We ran PBEsol on rescaled RPBE geometries on interstitial H in Fe in Im-3m (ferromagnetic, most stable site, H next to 4 Fe, H taken from H2 gas) and found that its solution energy E_sol excluding zero-point energy is 0.15 eV and its energy of solution E_sol corrected for zero-point vibrations using RPBE frequencies is 0.25 eV.
When a single Zn interstitial in a-C:H with 36% H content (charge state q = 0, lowest-energy site per supercell, averaged over supercells) is calculated with r2SCAN+rVV10 on r2SCAN geometries (remark: not checked against measurements; the glass is a bond-switching model; the glass settled further in some cells), the formation energy with μ_Zn = E(bulk Zn) is 1.70 eV and the formation energy with μ_Zn set to the energy of an isolated Zn atom is 0.01 eV.
When Cl bound to the Ta vacancy in tantalum nitride (Ta2N) in No. 162 (Cl uptake from HCl with H2 evolution, at a site bordered by 5 Ta and 4 N, counting the cost of creating the vacancy by moving one Ta to its elemental phase) is calculated with RPBE on rescaled r2SCAN geometries (remark: not checked against measurements), the solution energy E_sol excluding zero-point energy is 4.25 eV and the dissolution energy with r2SCAN zero-point correction is 4.25 eV.
We ran r2SCAN meta-GGA on a boron interstitial in Mo in No. 229 (energetically preferred site, surrounded by 6 Mo, B chemical potential set by rhombohedral α-B) (remark: this method missed its lab check on heats of solution) and found that its solution energy E_sol excluding zero-point energy is 1.71 eV.
When Mg_i in amorphous TiN (starting positions at the largest voids, after relaxation, mean over sites) is calculated with r2SCAN meta-GGA (remark: not checked against measurements; a learned potential made the glass), the formation energy with μ_Mg = E(bulk Mg) is 0.14 eV.
We ran HSE06 on r2SCAN geometries on Ru_i in amorphous Ta2O5 (charge state q = 0, lowest-energy site per supercell, averaged over supercells) (remark: not checked against measurements; a learned potential made the glass) and found that its formation energy with μ_Ru set to the energy of an isolated Ru atom is -2.91 eV.
We ran optB86b-vdW on r2SCAN geometries on Cu on N's site in TiAlN2 in I41/amd (an ordered alloy) (remark: not checked against measurements) and found that its solution energy of Cu relative to bulk Cu and N2 is 7.99 eV.
When Cu on Mo's site in MoP in P-6m2 is calculated with PBEsol on r2SCAN geometries (remark: not checked against measurements), the dissolution energy of Cu with elemental bulk Cu and Mo as reference states is 2.46 eV.
We ran RPBE on r2SCAN geometries on platinum on the cobalt site in cobalt silicide (CoSi2) in No. 225 (rich limits from the elemental reference phases or the onset of spontaneous vacancy formation, neglecting secondary compound phases) (remark: not checked against measurements) and found that its defect formation energy of dissolved Pt, Co-rich chemical potentials, bulk Pt reference is -0.01 eV and its defect formation energy of dissolved Pt, Si-rich chemical potentials, bulk Pt reference is -1.25 eV.
When H bound to the Al vacancy in titanium aluminum nitride (Ti2AlN) in No. 194 (hydrogen absorbed from gaseous H2 at a site bordered by 3 Ti, counting the cost of creating the vacancy by moving one Al to its elemental phase) is calculated with PBEsol on rescaled r2SCAN geometries (remark: not checked against measurements), the solution energy E_sol excluding zero-point energy is 1.98 eV and the dissolution energy with r2SCAN zero-point correction is 2.06 eV.
We ran r2SCAN+rVV10 on rescaled r2SCAN geometries on the bound vacancy–hydrogen pair in W in No. 229 (H adjacent to 5 W, relative to the vacancy-free host and H2 gas) (remark: not checked against measurements; it has a very soft mode at the vacancy, so its vibrations are rough) and found that its dissolution energy with r2SCAN zero-point correction is 3.30 eV.
When interstitial H in NbC in Fm-3m (most stable site, H next to 1 C, H taken from H2 gas) is calculated with r2SCAN+rVV10 on rescaled r2SCAN geometries (remark: not checked against measurements; the defect's cell may have distorted, which slightly raises its energy), the solution energy E_sol excluding zero-point energy is 1.89 eV and the dissolution energy with r2SCAN zero-point correction is 2.04 eV.
We ran r2SCAN+rVV10 on r2SCAN geometries on an extra In atom in hydrogenated amorphous silicon carbonitride (SiCN:H) with 39% H (charge +2, Fermi level at mid-gap, mean over cells' lowest sites) (remark: not checked against measurements; the glass is a bond-switching model; charge or spin leaves the guest in some cells; the glass settled further in some cells) and found that its formation energy with μ_In = E(bulk In) is 3.82 eV and its formation energy with μ_In set to the energy of an isolated In atom is 1.18 eV.
We ran RPBE on r2SCAN geometries on tantalum on the silicon site in molybdenum silicide (MoSi2) in No. 139 (rich limits from the elemental reference phases or the onset of spontaneous vacancy formation, neglecting secondary compound phases) (remark: not checked against measurements; may not be converged with the cell's size) and found that its defect formation energy of dissolved Ta, Mo-rich chemical potentials, bulk Ta reference is 1.55 eV and its defect formation energy of dissolved Ta, Si-rich chemical potentials, bulk Ta reference is 2.24 eV.
When one Ar atom in porous OSG (SiCOH) with CH3/Si = 2/3 (Si27C18O45H54 cell) (guest in the most stable position of one cell, its centre 2.95 Å from the nearest atom of the empty glass, nearest guest–host pair Ar–H at 2.99 Å) is calculated with PBE0-D3(BJ) on r2SCAN+rVV10 geometries (remark: not checked against measurements; the glass is a bond-switching model), the solution energy E_sol (gas-phase reference, negative = bound) is -0.17 eV.
We ran optB86b-vdW on r2SCAN geometries on Au on N's site in Ti2N in P42/mnm (remark: not checked against measurements) and found that its solution energy of Au relative to bulk Au and N2 is 8.06 eV.